Simulation summary

Within DLPNO-CCSD(T)/CBS//B3LYP-D4 plus ωB97M-V/SMD solvation, the Si–N bond-breaking reaction between HF and SiF$_{3}$-NHSiH$_{3}$ (silicon nitride in the cluster approximation) under aqueous conditions (4 additional explicit water molecules, 1 M etchant, associative mechanism) (remark: this method missed its lab check; the change with temperature is unreliable; ωB97M-V's Si-N barriers are far below those from measured etch rates) is found to have a log10 of the Eyring rate per bond in s⁻¹ (80 °C, 1 mol/L of etchant) of 5.9. the aqueous cleavage of the Si-O bond of SiH(SiH3)2-OH (a cluster model of silicon) by water (helped by H3PO4) (3 additional explicit water molecules, 1 M etchant, associative mechanism) was studied in LC-ωPBE-D3(BJ)/SMD//B3LYP-D4 (remark: this method missed its lab check; the change with temperature is unreliable), where its log10 of the Eyring rate per bond in s⁻¹ (80 °C, 1 mol/L of etchant) equals 2.9 and its log10 of the Eyring rate per bond in s⁻¹ (160 °C, 1 mol/L of etchant) equals 2.8. the aqueous oxidation of the Ge-Ge bond of Ge(OGeH3)3-GeH3 (a cluster model of germanium under its native oxide) by H2O2 (multistep oxidation in 1 M etchant with 3 extra explicit solvent waters) was studied in LC-ωPBE-D3(BJ)/SMD//B3LYP-D4 (remark: this method missed its lab check; the change with temperature is unreliable; ωB97M-V's barriers for Ge and SiGe are far above those from measured etch rates), where its log10 of the Eyring rate per bond in s⁻¹ (80 °C, 1 mol/L of etchant) equals -10.0. Within LC-ωPBE-D3(BJ)/SMD//B3LYP-D4, the cleavage of the Ge–O bond of Ge(OH)$_{3}$-OH by F⁻ in water (3 additional explicit water molecules, 1 M etchant, associative mechanism) (remark: this method missed its lab check; the change with temperature is unreliable) is found to have a log10 of the Eyring rate per bond in s⁻¹ (80 °C, 1 mol/L of etchant) of -0.6. Within LC-ωPBE-D3(BJ)/SMD//B3LYP-D4, the cleavage of the In–Sb bond by HBr in water for the In(OH)$_{2}$(H$_{2}$O)-SbH$_{2}$ cluster model of InSb (via initial addition of the incoming ligand to the metal, 1 M etchant as a preformed complex, 3 added explicit waters) (remark: this method missed its lab check; the change with temperature is unreliable; the metal has fewer neighbors than in many solids, so may react far more easily than its film; the metal may hold too few waters; ωB97M-V's barriers on metals are below measured ones) is found to have a log10 of the Eyring rate per bond in s⁻¹ (80 °C, 1 mol/L of preassociated etchant) of -4.7. the aqueous oxidation of the Ge-Ge bond of GeH3-GeH3 (a cluster model of germanium) by H2O2 with F⁻ (3 additional explicit water molecules, 1 M preassociated etchant, single-step oxidation) was studied in LC-ωPBE-D3(BJ)/SMD//B3LYP-D4 (remark: this method missed its lab check; the change with temperature is unreliable; ωB97M-V's barriers for Ge and SiGe are far above those from measured etch rates), where its log10 of the Eyring rate per bond in s⁻¹ (80 °C, 1 mol/L of preassociated etchant) equals -16.3. Within ωB97M-V/C-PCM//B3LYP-D4, acidic hydrolytic cleavage of the Hf-O bond joining HfF$_{3}$ and OSi(OH)$_{3}$ by H$_{3}$O⁺ in aqueous solution, as a cluster model of hafnium silicate (microsolvated by 3 additional H2O, c(etchant) = 1 mol/L, bond hydrolysis) (remark: this method missed its lab check; the change with temperature is unreliable; B3LYP-D4 and ωB97M-V disagree, so the saddle may be misplaced; the metal has fewer neighbors than in many solids, so may react far more easily than its film; the metal may hold too few waters; ωB97M-V's barriers on metals are below measured ones; forms with a further bridge, which can be much lower, were left out) is found to have a log10 of the Eyring rate per bond in s⁻¹ (80 °C, 1 mol/L of etchant) of 12.9 and a log10 of the Eyring rate per bond in s⁻¹ (160 °C, 1 mol/L of etchant) of 13.0. the aqueous cleavage of the Si-Si bond of Si(OSiH3)(SiH3)(OH)-SiH3 (a cluster model of silicon with oxygen) by F⁻ (3 additional explicit water molecules, 1 M etchant, associative mechanism) was studied in DLPNO-CCSD(T)/CBS//B3LYP-D4 plus ωB97M-V/SMD solvation (remark: this method missed its lab check; the change with temperature is unreliable), where its log10 of the Eyring rate per bond in s⁻¹ (80 °C, 1 mol/L of etchant) equals 4.1. Within PBE0-D3(BJ)/SMD//B3LYP-D4, Si-Ge bond oxidation in an aqueous medium with ClO⁻ as the oxidant (SiGe represented by a SiH$_{2}$(OH)-GeH$_{3}$ cluster) (oxidation in a single elementary step, 1 molar etchant, 3 more waters included explicitly) (remark: this method missed its lab check; the change with temperature is unreliable; only the oxidant's O transfer was searched, and its Cl transfer may be much faster; ωB97M-V's barriers for Ge and SiGe are far above those from measured etch rates) is found to have a log10 of the Eyring rate per bond in s⁻¹ (80 °C, 1 mol/L of etchant) of 5.7. Within DLPNO-CCSD(T)/CBS//B3LYP-D4 plus ωB97M-V/SMD solvation, the solution-phase Si-Si bond oxidation of Si(OH)$_{3}$-SiH$_{2}$OH (Si cluster model, oxidizer: H$_{2}$O$_{2}$, solvent: water) (multistep oxidation in 1 M etchant with 3 extra explicit solvent waters) (remark: this method missed its lab check; the change with temperature is unreliable) is found to have a log10 of the Eyring rate per bond in s⁻¹ (80 °C, 1 mol/L of etchant) of -2.1. the cleavage of the Si–O bond by HF in water for the SiF$_{3}$-OSi(OH)$_{3}$ cluster model of SiO$_{2}$ (no added explicit water, 1 mol L⁻¹ etchant, associative reaction path) was studied in DLPNO-CCSD(T)/CBS//B3LYP-D4 plus ωB97M-V/SMD solvation (remark: this method missed its lab check; the change with temperature is unreliable), where its log10 of the Eyring rate per bond in s⁻¹ (80 °C, 1 mol/L of etchant) equals -5.1. the aqueous oxidation of the Si-Ge bond of SiH(GeH3)2-GeH3 (a cluster model of SiGe) by ClO⁻ (3 further explicit waters, etchant at 1 mol/L, multistep oxidation) was studied in r²SCAN-D4/SMD//B3LYP-D4 (remark: this method missed its lab check; the change with temperature is unreliable; only the oxidant's O transfer was searched, and its Cl transfer may be much faster; ωB97M-V's barriers for Ge and SiGe are far above those from measured etch rates), where its log10 of the Eyring rate per bond in s⁻¹ (80 °C, 1 mol/L of etchant) equals 4.6. the reaction Ge(OH)$_{2}$F-GeH$_{3}$ + OH⁻ (Ge-Ge cleavage, aqueous, Ge cluster model) (3 additional explicit water molecules, 1 M etchant, associative mechanism) was studied in r²SCAN-D4/SMD//B3LYP-D4 (remark: this method missed its lab check; the change with temperature is unreliable; ωB97M-V's barriers for Ge and SiGe are far above those from measured etch rates), where its log10 of the Eyring rate per bond in s⁻¹ (80 °C, 1 mol/L of etchant) equals -0.2. the H2C2O4-mediated scission of the Ti–O bond of the TiO$_{2}$ cluster model Ti(OH)$_{3}$-OTi(OH)$_{3}$ in water (pathway with the entering group first bound to the metal, at 1 M etchant with 3 more explicit waters) was studied in ωB97M-V/C-PCM//B3LYP-D4 (remark: this method missed its lab check; the change with temperature is unreliable; the metal has fewer neighbors than in many solids, so may react far more easily than its film; the metal may hold too few waters; ωB97M-V's barriers on metals are below measured ones; forms with a further bridge, which can be much lower, were left out), where its log10 of the Eyring rate per bond in s⁻¹ (80 °C, 1 mol/L of etchant) equals 4.4. the aqueous cleavage of the Ge-Ge bond of Ge(OGeH3)(GeH3)2-GeH3 (a cluster model of germanium under its native oxide) by F⁻ (3 further explicit waters, etchant at 1 mol/L, direct path with no adduct) was studied in PBE0-D3(BJ)/SMD//B3LYP-D4 (remark: this method missed its lab check; the change with temperature is unreliable; ωB97M-V's barriers for Ge and SiGe are far above those from measured etch rates), where its log10 of the Eyring rate per bond in s⁻¹ (80 °C, 1 mol/L of etchant) equals -10.1. Within LC-ωPBE-D3(BJ)/SMD//B3LYP-D4, Si–N bond cleavage by aqueous HF$_{2}$⁻ in the silicon nitride cluster model Si(OH)$_{3}$-NH$_{2}$ (no added explicit water, 1 mol L⁻¹ etchant, associative reaction path) (remark: this method missed its lab check; the change with temperature is unreliable; with so few waters the barrier may be far off; ωB97M-V's Si-N barriers are far below those from measured etch rates) is found to have a log10 of the Eyring rate per bond in s⁻¹ (80 °C, 1 mol/L of etchant) of 3.1. In–N bond cleavage in In(NH$_{2}$)$_{2}$(NH$_{3}$)-NHIn(NH$_{2}$)$_{2}$(NH$_{3}$) (a cluster model of InN) by HF$_{2}$⁻ in aqueous solution (pathway with the entering group first bound to the metal, at 1 M etchant with 3 more explicit waters) was studied in PBE0-D3(BJ)/SMD//B3LYP-D4 (remark: this method missed its lab check; the change with temperature is unreliable; the metal has fewer neighbors than in many solids, so may react far more easily than its film; the metal may hold too few waters; ωB97M-V's barriers on metals are below measured ones; forms with a further bridge, which can be much lower, were left out), where its log10 of the Eyring rate per bond in s⁻¹ (80 °C, 1 mol/L of etchant) equals 5.1. water-induced Si–C bond rupture in a low-κ organosilicate modeled as a Si(OH)$_{3}$-CH$_{3}$ cluster in aqueous solution (6 extra explicit water molecules, water only, dissociative route) was studied in PBE0-D3(BJ)/SMD//B3LYP-D4 (remark: this method missed its lab check; the change with temperature is unreliable), where its log10 of the Eyring rate per bond in s⁻¹ (80 °C, in pure water) equals -15.5 and its log10 of the Eyring rate per bond in s⁻¹ (160 °C, in pure water) equals -12.1. the reaction of aqueous HF with SiH(SiH$_{3}$)$_{2}$-H (a cluster model of silicon) that breaks the Si-H bond (6 additional explicit water molecules, 1 M etchant, associative mechanism) was studied in r²SCAN-D4/SMD//B3LYP-D4 (remark: this method missed its lab check; the change with temperature is unreliable), where its log10 of the Eyring rate per bond in s⁻¹ (80 °C, 1 mol/L of etchant) equals 0.0. the aqueous cleavage of the Si-O bond of Si(OSiH3)2(O⁻)-OSiH3 (a cluster model of SiO2 in an alkali) by F⁻ (3 additional explicit water molecules, 1 M etchant, associative mechanism) was studied in PBE0-D3(BJ)/SMD//B3LYP-D4 (remark: this method missed its lab check; the change with temperature is unreliable; a structure keeps a stray imaginary mode; continuum solvation is poor at so high a charge), where its log10 of the Eyring rate per bond in s⁻¹ (80 °C, 1 mol/L of etchant) equals -0.9. the Si–N bond-breaking reaction between H$_{3}$PO$_{4}$ and Si(NH$_{2}$)$_{2}$(OH)-NHSiH$_{3}$ (silicon nitride in the cluster approximation) under aqueous conditions (6 additional explicit water molecules, 1 M etchant, associative mechanism) was studied in ωB97M-V/C-PCM//B3LYP-D4 (remark: this method missed its lab check; the change with temperature is unreliable; probably overstates the barrier, as another protonated group would leave first; another path, with a much lower barrier, may be taken instead; ωB97M-V's Si-N barriers are far below those from measured etch rates), where its log10 of the Eyring rate per bond in s⁻¹ (80 °C, 1 mol/L of etchant) equals 7.3 and its log10 of the Eyring rate per bond in s⁻¹ (160 °C, 1 mol/L of etchant) equals 6.6. Within PBE0-D3(BJ)/SMD//B3LYP-D4, the aqueous cleavage of the Si-B bond of Si(OH)3-BH3⁻ (a cluster model of boron-doped silicon) by F⁻ (3 further explicit waters, etchant at 1 mol/L, dissociative path) (remark: this method missed its lab check; the change with temperature is unreliable; continuum solvation is poor at so high a charge) is found to have a log10 of the Eyring rate per bond in s⁻¹ (80 °C, 1 mol/L of etchant) of -10.0. the aqueous cleavage of the Sn-O bond of Sn(CH3)(OH)2-OSn(OH)2CH3 (a cluster model of a tin-oxo resist) by H3PO4 (3 further explicit waters, etchant at 1 mol/L, a path on which the metal first binds the new group) was studied in PBE0-D3(BJ)/SMD//B3LYP-D4 (remark: this method missed its lab check; the change with temperature is unreliable; a deeper minimum may come first, from which it would be higher; rough, as its top isn't a saddle; the metal has fewer neighbors than in many solids, so may react far more easily than its film; the metal may hold too few waters; ωB97M-V's barriers on metals are below measured ones; forms with a further bridge, which can be much lower, were left out), where its log10 of the Eyring rate per bond in s⁻¹ (80 °C, 1 mol/L of etchant) equals 8.0. Within ωB97M-V/C-PCM//B3LYP-D4, the aqueous oxidation of the Si-C bond of Si(OH)F2-CH2SiH3 (a cluster model of SiC or SiCO) by HO2⁻ (3 further explicit waters, etchant at 1 mol/L, multistep oxidation) (remark: this method missed its lab check; the change with temperature is unreliable; B3LYP-D4 and ωB97M-V disagree, so the saddle may be misplaced; probably too high, as this functional overestimates saddles with a long O-O bond) is found to have a log10 of the Eyring rate per bond in s⁻¹ (80 °C, 1 mol/L of etchant) of -4.4.